## Zn6S3Se2Te in P3m1
MACE-MPA-0 (machine-learned potential) results
elastic constant C44: 21.00 GPa
Poisson's ratio (Hill average): 0.309
longitudinal speed of sound in a polycrystal: 4.382 km/s
transverse speed of sound in a polycrystal: 2.305 km/s
elastic Debye temperature: 270.4 K